DFT results

optB88-vdW//rev-vdW-DF2 gives BF* → B* + F* on Mo(110) (remark: the same calculation in rev-vdW-DF2 missed its lab check) an activation energy from the adsorbed reactant of 1.44 eV. rev-vdW-DF2 predicts that the reaction SiH3CH2CHCH2* → CH2CHCH2* + SiH3* on Co/Si-terminated CoSi(100) (remark: this method missed its lab check; it probably has a faster way to split) has an activation energy from the adsorbed reactant of 1.14 eV and an apparent activation barrier, referenced to the gas-phase reactant of -1.09 eV.